Simulation summary

m-HfO2, O-site Br, charge 0, spin 1/2, on the O site with 3 Hf at a mean 2.08 Å, about C1 symmetry, nucleus: O with 4 Hf at 2.08 to 2.29 Å, 2.08 Å from the atom with the most spin by DD-PBE0 on HSE06 geometries → ¹⁷O isotropic hyperfine coupling constant 0.68 MHz, ¹⁷O anisotropic HFCC A_aniso (A∥ = A_iso + 2A_aniso) -7.05 MHz, nuclear quadrupole coupling constant of ¹⁷O -0.50 MHz, spin density integrated over the atom's Voronoi cell 0.079 electrons